Crystal & Space group & Method & Result \\
\hline
Nb$_2$CoBaO$_8$ & P$\bar{1}$, no. 2 & r2SCAN+U & magnitude of the Co quadrupole coupling constant 136 MHz; highest-frequency Co NQR line 27.6 MHz; electric field gradient (EFG) V$_{zz}$ at niobium nuclei 8.35 ×10²¹ V/m²; Nb-site field-gradient asymmetry parameter 0.86; magnitude of the Nb quadrupole coupling constant 64.6 MHz; highest-frequency Nb NQR line 10.1 MHz \\
LaOs2Al2B & P4/mmm & DFT (r2SCAN) & magnitude of the Al quadrupole coupling constant 1.74 MHz; highest-frequency Al NQR line 0.522 MHz; electric field gradient (EFG) V$_{zz}$ at boron nuclei 1.94 ×10²¹ V/m²; B-site field-gradient asymmetry parameter 0.00; magnitude of the B quadrupole coupling constant 1.91 MHz; highest-frequency B NQR line 0.953 MHz \\
RbHoO2 & R-3m & DFT (r2SCAN) & magnitude of the O quadrupole coupling constant 0.100 MHz; highest-frequency O NQR line 0.030 MHz \\
CoMnScC$_2$ & I$\bar{4}$m2, no. 119 & DFT (r2SCAN) & magnitude of the Mn quadrupole coupling constant 39.1 MHz; highest-frequency Mn NQR line 11.7 MHz; electric field gradient (EFG) V$_{zz}$ at cobalt nuclei 3.90 ×10²¹ V/m²; Co-site field-gradient asymmetry parameter 0.00; magnitude of the Co quadrupole coupling constant 39.6 MHz; highest-frequency Co NQR line 8.48 MHz \\